First-principles data

SrNbIr₂Al (I4̄m2, #119), neutral Al-on-Nb antisite defect, 25 atoms per supercell / DFT-PBEsol / near-Fermi-level density of states (DOS, window half-width ≈ 0.4 eV) 0.664 states/eV per atom
Ag₂CdSnTeS₂Se (Cm, #8) / DFT-r2SCAN / volume per atom 27.5 Å³ per atom
YCoSb2 (P4/nmm) / PBEsol+SOC / near-Fermi-level density of states (DOS, window half-width ≈ 0.2 eV) 0.569 states/eV per atom / highest spin moment of any atom 0.839 Bohr magnetons / maximum absolute local orbital moment 0.045 Bohr magnetons
(101̄0)-oriented Pd₆Ge₂S surface (P6̄2m, #189), 6.0 Å thick film / DFT-HSE06 / near-Fermi-level density of states (DOS, window half-width ≈ 0.2 eV) 0.317 states/eV per atom
MgC2 (P42/mnm), (110) surface, 8.3 Å film / DFT-HSE06 / mean distance to the closest neighbouring atom 1.547 Å / separation of the film's two opposite outermost atomic planes 6.799 Å / shortest interatomic distance d_min 1.241 Å
MgZn₃Mo₄O₁₆ (C2, #5) / DFT-r2SCAN / theoretical energy band gap 2.62 eV
YCuS₂ (P2₁2₁2₁, #19), substitutional Sb impurity at the S site (site 1 of 2), on 1 of 16 sublattice sites / DFT-r2SCAN (remark: doubtful) / total spin moment ms of the cell 0.333 Bohr magnetons / highest spin moment of any atom 0.060 Bohr magnetons
La₄AlGa₃O₁₂ (P1̄, #2) / DFT-HSE06 / volume per atom 11.5 Å³ per atom